Formula & Space group & Case & Theory & Remark & Result \\
\hline
La2ZrS5 & Pnma & neutral La vacancy, La-rich & r²SCAN & - & unrelaxed formation energy E_f 9.17 eV \\
α-La2W2O9 & - & magnesium replacing lanthanum, site 2i at 0.34 0.85 0.74 & r²SCAN with HSE06 band edges & further charges may be stable & free-to-bound emission linewidth at 300 K (electron capture in charge state 0) 0.70 eV \\
Mg(H2SO4)2(HSO4)2 & P21/c & (010) surface, ending in 2 H (out of H2O) over O (out of H2O) and O & r²SCAN+rVV10 & - & surface energy γ 0.3 J/m2 \\
ScZn12 (110) surface & I4/mmm, no. 139 & terminated by half a plane of Zn over 2 Zn and 2 Zn & r²SCAN & - & shift of the outer Zn atoms toward the vacuum, relative to the slab midplane 0.00 Å \\
ordered Mg0.75Cd0.25Te & P-43m, no. 215 & cadmium-on-tellurium antisite, in the growth that favours it most & r²SCAN+rVV10 with HSE06 band edges & - & defect formation energy ΔHD,q (q = +4, EF = EV) 0.32 eV; defect formation energy ΔHD,q (q = +3, EF = EV) 0.21 eV; defect formation energy ΔHD,q (q = +2, EF = EV) 0.13 eV; defect formation energy ΔHD,q (q = +1, EF = EV) 1.57 eV; defect formation energy ΔHD,q (q = 0, EF = EV) 3.06 eV; defect formation energy ΔHD,q (q = -1, EF = EV) 5.39 eV \\
KReO2F4 & P-42_1m, no. 113 & - & r²SCAN+rVV10 & - & computed direct band gap 3.82 eV; computed band gap with SOC 3.70 eV \\
diamond cubic Si & Fd-3m & Mg on Si's site & r²SCAN with HSE06 band edges & further charges may be stable & (-/0) defect level above the top of the valence band 0.67 eV; (-/0) defect level below the bottom of the conduction band 0.48 eV; (2-/-) defect level above the top of the valence band 1.09 eV; (2-/-) defect level below the bottom of the conduction band 0.06 eV \\
Pu2VCl8 & C2/m, no. 12 & - & r²SCAN+U+rVV10 & - & exfoliation energy 12.0 meV Å⁻²; E_exf 50 meV atom⁻¹; single-layer ionisation potential 5.90 eV; electron affinity of the monolayer 5.35 eV \\
ordered Zr0.75Ti0.25O2 & I-42m, no. 121 & titanium-on-zirconium antisite, site 4d at 0 0.5 0.25 & r²SCAN with HSE06 band edges & further charges may be stable & emission linewidth at 300 K for hole capture by the -1 charge state 0.64 eV \\
CuAuGa2O4 & P-6m2 & Ga on Cu's site & HSE & further charges may be stable & (0/+) defect level above the top of the valence band 0.67 eV; (0/+) defect level below the bottom of the conduction band 0.82 eV \\
Ba5Si8O21 (100) surface & C2/c, no. 15 & terminated by O over Ba & r²SCAN & - & energy of occupied surface states above the valence band maximum 0.72 eV; direction-averaged surface stress (tensile positive) 0.2 N/m \\
Cu3PSe2S2 & Pmn21 & (100) surface, ending in CuPSe2 over S, from the bulk band edges & HSE & - & ionization potential 6.0 eV \\